TiNbAl6 (P4/mmm); r2SCAN; enthalpy of formation -0.45 eV per atom
TiTaMnRu (F-43m); r2SCAN; enthalpy of formation -0.43 eV per atom
Rh3Zn2Al (Cmmm); r2SCAN; enthalpy of formation -0.73 eV per atom
Y2RhIr3Si4 (P-4m2); r2SCAN; enthalpy of formation -1.15 eV per atom
SnF3 (P4_2/mcm); r2SCAN; enthalpy of formation -2.58 eV per atom
CoMn2S4 (Imma); r2SCAN; enthalpy of formation -0.78 eV per atom
CsMoF7 (Pa-3); r2SCAN; enthalpy of formation -2.86 eV per atom
Eu2Zn2As3 (C2/m); r2SCAN; enthalpy of formation -0.98 eV per atom
Ba2Zn3Si (Fmmm); r2SCAN; enthalpy of formation -0.32 eV per atom
Na2Fe(HPO3)2 (Pnma); r²SCAN+U; enthalpy of formation -1.95 eV per atom
Mg2TiAu3 (P4/mmm); r2SCAN; enthalpy of formation -0.55 eV per atom
RuAu3Zn6 (P21/m); r2SCAN; enthalpy of formation -0.17 eV per atom
MoCo8 (I4/mmm); r2SCAN; enthalpy of formation 0.14 eV per atom
KTbP2O7·2H2O (P2_1/c); r2SCAN; enthalpy of formation -2.26 eV per atom
Nb6CoAl (Pm-3); r2SCAN; enthalpy of formation -0.12 eV per atom
Y3MnCo8 (R3m); r2SCAN; enthalpy of formation -0.10 eV per atom
Ca2Au3In4Si2 (Cmmm); r2SCAN; enthalpy of formation -0.50 eV per atom
Au5Ga2Sn2 (C2/m); r2SCAN; enthalpy of formation -0.09 eV per atom
CaNiSn2 (Cmcm); r2SCAN; enthalpy of formation -0.48 eV per atom
LiGaBr4 (lithium tetrabromogallate) (P2_1/c); r²SCAN+rVV10; enthalpy of formation -1.22 eV per atom
PdAg (I41/amd); r2SCAN; enthalpy of formation -0.07 eV per atom
Th3Au2Si4 (C2/m); r2SCAN; enthalpy of formation -0.84 eV per atom
RbGdBeSe3 (Cmcm); r²SCAN+rVV10; enthalpy of formation -1.61 eV per atom
CuAg12In3 (P4/mmm); r2SCAN; enthalpy of formation -0.01 eV per atom